PBEsol run on AgSn(110) in I4/m, film 22.5 angstroms in thickness finished: surface energy σ = 0.48 J/m²
HSE06 run on SrCu2B2O6 in I4/mcm, neutral O self-interstitial, supercell size: 44 atoms (remark: not the ground state; doubtful: the moment doesn't fit the electron count, so bands are partly filled on this k-mesh) finished: computed largest eigenvalue gap in the neighborhood of the Fermi level = 1.484 eV, computed energy gap between occupied and unoccupied states = 0.000 eV, total spin magnetic moment of the cell = 7 Bohr magnetons, largest on-site spin moment = 0.775 Bohr magnetons
WC run on Zr2WGe2 in P4/mbm, (100) surface, 13.6 Å film finished: workfunction = 3.71 eV
LDA run on HgZnSeTe(010) in Pmn2_1, film 8.7 angstroms in thickness finished: computed Eg^dir = 1.014 eV
optB86b-vdW run on δ-Pd2Al3, W dopant on a Pd site, 1 of 18 replaced finished: electronic density of states near the Fermi level (within about 0.4 eV) = 0.326 states/eV per atom
r2SCAN run on MnB2TiO6 in R-3, neutral Li interstitial, 40-atom cell finished: maximum displacement of a host atom from its unrelaxed position = 0.267 Å
HSE06 run on Ti4O5 in I4/m, Ag substituting for Ti, 1 in 16 (remark: doubtful: the cell isn't fully relaxed) finished: electronic density of states near the Fermi level (within about 0.4 eV) = 0.108 states/eV per atom
PET-OMat-S (machine-learned potential) run on enargite-type Cu3PSe4, Pd dopant on a Cu site (site 1 of 2), 1 of 12 replaced finished: substitutional energy = 0.41 eV